Task: estimate the r2SCAN+rVV10 result for the (001) surface of K2Si4O9 (space group C2).
Answer: E_surf 0.3 J m-2

Q: What does r2SCAN+rVV10 give for LaBN2(110) (space group Cmc21, no. 36)?
A: The E_surf is 1.2 J m-2.

Q: What does PBE give for PbAu2Ca2(110) (space group P4/mbm, no. 127)?
A: The E_surf is 0.7 J m-2.

Task: estimate the r2SCAN+rVV10 result for antifluorite Rb2O(331).
Answer: E_surf 0.3 J m-2

Task: estimate the r2SCAN result for the (101) surface of LaNiGe (space group Pnma) (no spin).
Answer: E_surf 0.8 J m-2

Q: What does PBE give for PtBa2(0001) (space group P-3m1, no. 164)?
A: The E_surf is 0.2 J m-2.

Task: estimate the r2SCAN result for Pd2Ba5H3(001) (space group C2/m, no. 12).
Answer: E_surf 0.3 J m-2

Task: estimate the PBE result for the (331) surface of fluorite-type LaH2 (space group Fm-3m).
Answer: E_surf 0.8 J m-2

Task: estimate the r2SCAN result for Pd8P(001) (space group Pnma, no. 62).
Answer: E_surf 1.5 J m-2

Q: What does r2SCAN+rVV10 give for the (001) surface of ThGeSe (space group P4/nmm)?
A: The E_surf is 0.6 J m-2.

Task: estimate the r2SCAN+rVV10 result for ZrTlTe2(0001) (space group R3m, no. 160).
Answer: E_surf 0.3 J m-2

Q: What does r2SCAN+rVV10 give for SiSeS(010) (space group I212121, no. 24)?
A: The E_surf is 0.8 J m-2.

Task: estimate the r2SCAN result for Tl4AgPt3Cs2(0001) (space group P6/mmm, no. 191).
Answer: E_surf 0.0 J m-2

Q: What does r2SCAN give for Ru2La2Ge(112) (space group Immm, no. 71)?
A: The E_surf is 0.8 J m-2.

Q: What does r2SCAN give for the (110) surface of PdBi (space group Cmcm)?
A: The E_surf is 0.6 J m-2.

Task: estimate the r2SCAN result for L21 AlCuAu2(111).
Answer: E_surf 1.2 J m-2

Task: estimate the r2SCAN result for Ni2CaBaSi2(011) (space group Pmc21, no. 26) (NSP calculation).
Answer: E_surf 0.7 J m-2

Q: What does r2SCAN+rVV10 give for PtB(11-21) (space group P-6m2, no. 187)?
A: The E_surf is 0.5 J m-2.

Task: estimate the r2SCAN result for AlZrPd2(0001) (space group P63/mmc, no. 194).
Answer: E_surf 1.7 J m-2

Q: What does r2SCAN give for antifluorite SnMg2(110) (space group Fm-3m, no. 225)?
A: The E_surf is 0.7 J m-2.

Task: estimate the r2SCAN+rVV10 result for La2C2Te(010) (space group Cmcm, no. 63).
Answer: E_surf 1.0 J m-2

Q: What does r2SCAN+rVV10 give for PtBaLi(001) (space group P4/nmm, no. 129)?
A: The E_surf is 0.5 J m-2.

Q: What does r2SCAN+rVV10 give for the (10-1) surface of Lu3InSe6 (space group C2/m)?
A: The E_surf is 0.6 J m-2.

Q: What does PBE give for CsCl-type BeRh(210)?
A: The E_surf is 2.4 J m-2.

Task: estimate the r2SCAN+rVV10 result for the (110) surface of PbHfO4 (space group P-421m).
Answer: E_surf 1.3 J m-2

Q: What does r2SCAN give for Ga4Nb2Zr3(0001) (space group P63/mcm, no. 193)?
A: The E_surf is 2.1 J m-2.

Task: estimate the PBE result for Zn2Th(10-12) (space group P6/mmm, no. 191).
Answer: E_surf 1.2 J m-2

Q: What does r2SCAN give for the (001) surface of Nb4BeAs (space group P4/mcc)?
A: The E_surf is 2.3 J m-2.

Q: What does r2SCAN give for Al3Mo2Zr3B(10-10) (space group P63/mcm, no. 193)?
A: The E_surf is 2.0 J m-2.

Task: estimate the r2SCAN result for GaIrBa(001) (space group P4/nmm, no. 129).
Answer: E_surf 0.1 J m-2

Task: estimate the r2SCAN result for Al8ZnAs9(010) (space group Imm2, no. 44).
Answer: E_surf 0.8 J m-2

Q: What does r2SCAN give for Heusler GaTaRu2(111) (space group Fm-3m, no. 225)?
A: The E_surf is 3.2 J m-2.